First-principles data

PdAl2 (Fm-3m), +4.5% shear strain between [110] and [001] by HSE12 -> lowest optical-branch frequency at the BZ center (negative for an imaginary mode) 228.8 1/cm
Al3PSb2 (P3m1) by DFT (PBEsol) -> atomic volume 26.1 Å³ per atom
Mn2IrGe (P4/mmm) by HSE06 hybrid DFT (remark: without LO-TO splitting) -> top zone-centre optical mode 279 1/cm
lanthanum copper silicide LaCu2Si2 (Fmmm) by WC -> electronic DOS in a window of about ±0.4 eV centered on the Fermi energy 0.292 states/eV per atom
Sn4PbGeSi2 (Cm), +3% biaxial strain in the (001) plane by r2SCAN meta-GGA -> atomic volume 31.0 Å³ per atom
TiSnS2Te2 (P3m1) by r2SCAN+D3(BJ) (remark: without LO-TO splitting) -> top zone-centre optical mode 340 1/cm
lanthanum tin selenide La4SnSe3 (I4/mmm), -0.8% axial strain in the [100] direction by DFT (PBEsol) -> atomic volume 28.9 Å³ per atom
Ti-Nb-Ru compound Ti3NbRu4 (P4/mmm) by r2SCAN meta-GGA -> atomic volume 14.7 Å³ per atom
sodium thallium niobium oxide Na2TlNbO4 (I-42m) by PBEsol0 -> theoretical band gap 5.22 eV
tetragonal Cu2CdGeSe4, -0.8% axial strain in the [100] direction by AM05 -> strain energy 0.150 meV per atom, σ (uniaxial, tension positive) -0.264 GPa
strontium platinum indium silicide Sr2Pt2InSi (P4mm) by DFT (PBEsol) -> formation enthalpy -0.68 eV per atom
vanadium iron scandium nitride VFe2ScN (P4/mmm) by r2SCAN+SOC -> electronic DOS in a window of about ±0.4 eV centered on the Fermi energy 0.698 states/eV per atom, highest spin magnetic moment among all atomic sites 2.274 μ_B, maximum absolute m_orb over all atomic sites 0.041 μ_B
YbOCl (R-3m), under 6 GPa pressure by HSE06+D3(BJ) -> atomic volume 16.4 Å³ per atom
ordered Sn1.5Ge0.5C (Imm2) by MACE-MPA-0 (machine-learned potential) -> B0 92 GPa
Ta-Ir-Pd compound Ta6IrPd (I4/mmm) by DFT (PBEsol) -> B0 235 GPa
Zn3STe2 (P63mc) by r2SCAN+SOC -> directionally averaged hole effective mass (harmonic mean) 0.245 m0
N3SO2F (Cc), under 1 GPa pressure by HSE06+D3(BJ) -> theoretical band gap 6.26 eV
V2Mn3Al (Cmmm), +1.6% uniaxial strain along [100], other dimensions held by DFT (PBEsol) (remark: doubtful) -> electronic DOS in a window of about ±0.2 eV centered on the Fermi energy 0.622 states/eV per atom, spin polarisation of the electronic states near the Fermi level -74.57 %, highest spin magnetic moment among all atomic sites 1.040 μ_B, strain energy 3.532 meV per atom, σ (uniaxial, tension positive) 5.903 GPa
Co2AlNi2 (C2/m) by SevenNet-0 (machine-learned potential) -> isotropic shear modulus μ (Hill approximation) 61.48 GPa, Hill-averaged Young's modulus 167.1 GPa, VRH Poisson's ratio 0.359, longitudinal sound velocity vl (polycrystalline) 5.981 km/s, shear sound speed (polycrystalline) 2.808 km/s, Debye temperature from elastic wave velocities 421.0 K
SnPbGe2Te6 (P312), ε_biax = +1% in the (0001) plane, all other strains zero by r2SCAN+SOC -> electronic DOS in a window of about ±0.2 eV centered on the Fermi energy 0.291 states/eV per atom
ordered Ca0.25Sr0.75S (P4/mmm) by HSE06 hybrid DFT -> theoretical band gap 3.44 eV
potassium mercury telluride K2HgTe (Fm-3m) by rSCAN -> theoretical band gap 2.07 eV
tantalum selenide Ta2Se5 (Cmmm) by SCAN+rVV10 -> atomic volume 27.8 Å³ per atom
InGa3Sb2As2 (Amm2) by HSE06 hybrid DFT (remark: without LO-TO splitting) -> top zone-centre optical mode 236 1/cm